{"compound": "cubic boron arsenide", "method": "a thermal average over PBEsol's bands (fitted to HSE06's, with spin-orbit coupling)", "holes' conductivity mass on HSE06's bands [mₑ]": 0.348}
{"compound": "alpha-germanium monosulfide", "method": "a thermal average over PBEsol's bands (fitted to HSE06's)", "holes' conductivity mass on HSE06's bands [mₑ]": 0.989}
{"compound": "Be3CdSe4", "space_group": "Pmn21", "system": "carriers: holes", "method": "a thermal average over PBEsol's bands (fitted to HSE06's, with spin-orbit coupling)", "holes' conductivity mass on HSE06's bands [mₑ]": 0.580}
{"compound": "GeSi", "space_group": "P-6m2", "system": "carriers: holes", "method": "a thermal average over PBEsol's bands (fitted to HSE06's, with spin-orbit coupling)", "holes' conductivity mass on HSE06's bands [mₑ]": 0.333}
{"compound": "zinc-blende boron phosphide", "system": "carriers: both", "method": "a thermal average over PBEsol's bands (fitted to HSE06's, with spin-orbit coupling)", "holes' conductivity mass on HSE06's bands [mₑ]": 0.440}
{"compound": "CuBS2", "space_group": "I-42d", "system": "carriers: holes", "method": "a thermal average over PBEsol's bands (fitted to HSE06's, with spin-orbit coupling)", "holes' conductivity mass on HSE06's bands [mₑ]": 0.853}
{"compound": "SeTeW", "space_group": "P63mc", "system": "carriers: holes", "method": "a thermal average over PBEsol's bands (fitted to HSE06's, with spin-orbit coupling)", "holes' conductivity mass on HSE06's bands [mₑ]": 0.722}
{"compound": "HfMgN2", "space_group": "R-3m", "system": "carriers: holes", "method": "a thermal average over PBEsol's bands (fitted to HSE06's, with spin-orbit coupling)", "holes' conductivity mass on HSE06's bands [mₑ]": 0.770}